{"formula": "Ni2Si", "sg": "Pnma", "case": "Cu dissolved, element-rich limits at μi = μi(pure element) or where a vacancy formation energy reaches zero, other compounds neglected", "xc": "PBEsol on r²SCAN geometries", "remark": "not checked against measurements", "equilibrium activation energy of diffusion as an interstitial, from its most stable site (Ni-rich) [eV]": 4.51, "equilibrium activation energy of diffusion as an interstitial, from its most stable site (Si-rich) [eV]": 4.33}